ScMnRuGe$_{2}$ (space group I$\bar{4}$m2)
functional: MACE-MPA-0 (machine-learned potential)
formation enthalpy: -0.5 eV/atom